1. PdAs2S6 (space group C2/m): DFT-LDA E$_{f}$ -0.2 eV atom⁻¹
2. HfPtSi (space group F$\bar{4}$3m): GW (G₀W₀@PBEsol) calculated E$_{g}$ (direct) 2.640 eV